Simulation summary

crystal	functional	result
PtSn on ZnO(0001)	r2SCAN	interface energy 1.31 J/m²
LaRu₂(110)/BaNb₂O₆(010)	r²SCAN+rVV10	shortest distance across 2.01 Å; interface dipole -0.69 eV